First-principles data

Within PBE+D3(BJ), a Sb-for-Cd substitution (site 4 of 5) in monoclinic ordered CdS0.2Te0.8 [Cm, monoclinic] (1/15 substitution) (remark: doubtful: the moment doesn't fit the electron count, so bands are partly filled on this k-mesh) is found to have a net spin moment of the cell of 0.778 μB and a largest spin moment on one atom of 0.181 μB. Within PBE+D3(BJ), a Si-for-P substitution in trigonal In3PAs2 [P3m1, trigonal] (1/4 substitution) (remark: doubtful) is found to have a net spin moment of the cell of 0.439 μB and a largest spin moment on one atom of 0.035 μB. A C-for-N substitution (site 3 of 4) in rhombohedral GeSi2N4 [R3m, rhombohedral] (1/16 substitution) was studied in PBE+D3 (remark: doubtful), where its net spin moment of the cell equals 0.373 μB and its largest spin moment on one atom equals 0.118 μB. Within GGA-PBE, a C-for-N substitution (next to 6 Sc) in monoclinic Sc5In2N7 [C2/m, monoclinic] (1/14 substitution) (remark: doubtful) is found to have a net spin moment of the cell of 0.170 μB and a largest spin moment on one atom of 0.051 μB. A Si-for-Sb substitution in trigonal K2Sb2Al2O7 [P-3m1, trigonal] (1/4 substitution) was studied in GGA-PBEsol, where its net spin moment of the cell equals 1 μB and its largest spin moment on one atom equals 0.227 μB. Within GGA-PBE, a neutral As vacancy (next to 1 Ga and 3 In) in In4GaAs5 [Cm] (30-atom cell) (remark: doubtful) is found to have a net spin moment of the cell of 0.304 μB and a largest spin moment on one atom of 0.032 μB. A neutral missing Bi atom in cubic Bi4Si3O12 [I-43d, cubic] (calculated in a cell of 38 atoms) was studied in GGA-PBE (remark: doubtful), where its net spin moment of the cell equals 0.014 μB and its largest spin moment on one atom equals 0.001 μB. A Ga-for-Si substitution in low cristobalite (SiO2) (1/8 substitution) was studied in GGA-PBE, where its net spin moment of the cell equals 1 μB and its largest spin moment on one atom equals 0.086 μB. Within GGA-PBEsol, a neutral N vacancy in ScInAl2N4 [I-4] (32-atom cell) (remark: doubtful) is found to have a net spin moment of the cell of 0.481 μB and a largest spin moment on one atom of 0.048 μB. A neutral missing Al atom (site 1 of 4) in trigonal Al4Te2SeS [P3m1, trigonal] (calculated in a cell of 32 atoms) was studied in DFT-LDA (remark: doubtful), where its net spin moment of the cell equals 0.461 μB and its largest spin moment on one atom equals 0.168 μB. Within PBE+D3(BJ), a Ta-for-Hf substitution (site 2 of 2) in monoclinic Hf2ZrSnS8 [P2/m, monoclinic] (1/4 substitution) (remark: doubtful) is found to have a net spin moment of the cell of 0.237 μB and a largest spin moment on one atom of 0.103 μB. A neutral Na vacancy (site 2 of 2) in Na2MgSiO4 [Pc] (32-atom cell) was studied in WC, where its net spin moment of the cell equals 1 μB and its largest spin moment on one atom equals 0.144 μB. Neutral Li in an interstitial position in cubic ZrPtSi [F-43m, cubic] (calculated in a cell of 24 atoms) was studied in DFT-LDA (remark: doubtful), where its net spin moment of the cell equals 0.002 μB and its largest spin moment on one atom equals 0.000 μB. Within GGA-PBE, a neutral missing Zr atom (site 2 of 2) in orthorhombic ordered Hf0.25Zr0.75O2 [Pmm2, orthorhombic] (calculated in a cell of 24 atoms) is found to have a net spin moment of the cell of 4 μB and a largest spin moment on one atom of 0.581 μB. Within GGA-PBEsol, a neutral missing Cs atom in vacancy-ordered double perovskite Cs2SnI6 (calculated in a cell of 36 atoms) (remark: doubtful: the moment doesn't fit the electron count, so bands are partly filled on this k-mesh) is found to have a net spin moment of the cell of 0.847 μB and a largest spin moment on one atom of 0.039 μB. A Sc-for-Sr substitution in tetragonal Sr2ZnN2 [I4/mmm, tetragonal] (1/10 substitution) was studied in GGA-PBEsol (remark: doubtful), where its net spin moment of the cell equals 0.334 μB and its largest spin moment on one atom equals 0.022 μB. A neutral P vacancy (next to 1 Al and 3 Ga) in Ga2AlP2As [P3m1] (24-atom cell) was studied in GGA-PBE (remark: doubtful: the moment doesn't fit the electron count, so bands are partly filled on this k-mesh), where its net spin moment of the cell equals 0.555 μB and its largest spin moment on one atom equals 0.038 μB. A neutral missing N atom (site 1 of 2) in beta-Si3N4 (calculated in a cell of 42 atoms) was studied in GGA-PBE, where its net spin moment of the cell equals 0.999 μB and its largest spin moment on one atom equals 0.104 μB. Within SCAN, an As-for-S substitution in cubic Li3NbS4 [P-43m, cubic] (1/16 substitution) is found to have a net spin moment of the cell of 1 μB and a largest spin moment on one atom of 0.270 μB. Within PBE+D3(BJ), a neutral missing Se atom (site 5 of 7) in trigonal TiPt3SSe7 [P3m1, trigonal] (calculated in a cell of 36 atoms) is found to have a net spin moment of the cell of 2.212 μB and a largest spin moment on one atom of 0.499 μB. In substituting for Si in a sheet of GeCr2SiSe6 (1 in 4) was studied in DFT-LDA, where its net spin moment of the cell equals 23 μB and its largest spin moment on one atom equals 3.350 μB. Within GGA-PBEsol, a Cu-for-Zn substitution (site 3 of 3) in monoclinic ordered Mg0.5Zn0.5O [Cm, monoclinic] (16.7% Cu doping) is found to have a net spin moment of the cell of 0.999 μB and a largest spin moment on one atom of 0.572 μB. A Sb-for-Se substitution in β-InSe (1/16 substitution) was studied in PBE0 (remark: doubtful), where its net spin moment of the cell equals 0.500 μB and its largest spin moment on one atom equals 0.147 μB. A neutral P vacancy (site 1 of 2) in Al7P2As5 [R3m] (56-atom cell) was studied in DFT-LDA (remark: doubtful: the moment doesn't fit the electron count, so bands are partly filled on this k-mesh), where its net spin moment of the cell equals 0.556 μB and its largest spin moment on one atom equals 0.090 μB. A neutral Br vacancy in Sr4SiIBr3 [P-43m] (36-atom cell) was studied in HSE03 (remark: doubtful), where its net spin moment of the cell equals 1 μB. Within GGA-PBEsol, a P-for-O substitution in cubic SrTiO3 [Pm-3m, cubic] (1/24 substitution) is found to have a net spin moment of the cell of 0.998 μB and a largest spin moment on one atom of 0.282 μB. Within WC, an O-for-N substitution (next to 3 Zr) in rhombohedral Zr3Si3N8 [R3, rhombohedral] (1/16 substitution) (remark: doubtful: the moment doesn't fit the electron count, so bands are partly filled on this k-mesh) is found to have a net spin moment of the cell of 0.629 μB and a largest spin moment on one atom of 0.053 μB. Within GGA-PBEsol, an Ir-for-Pt substitution in tetragonal Ti2Pt2SiGe [P-4m2, tetragonal] (1/8 substitution) (remark: doubtful) is found to have a net spin moment of the cell of 0.349 μB and a largest spin moment on one atom of 0.037 μB. A F-for-O substitution in monoclinic NaOH (1/8 substitution) was studied in DFT-LDA (remark: doubtful), where its net spin moment of the cell equals 0.125 μB and its largest spin moment on one atom equals 0.008 μB. A neutral missing Al atom (5-fold site) in rhombohedral Al2O3 [R3m, rhombohedral] (calculated in a cell of 35 atoms) was studied in DFT-LDA, where its net spin moment of the cell equals 2.969 μB and its largest spin moment on one atom equals 0.412 μB. Fe substituting for Al (site 3 of 6) in Mn4Al11 [P-1] (1 in 22) was studied in GGA-PBEsol, where its net spin moment of the cell equals 6.968 μB and its largest spin moment on one atom equals 2.179 μB. A C-for-N substitution in sinoite (Si2N2O) (1/12 substitution) was studied in GGA-PBE, where its net spin moment of the cell equals 1 μB and its largest spin moment on one atom equals 0.399 μB.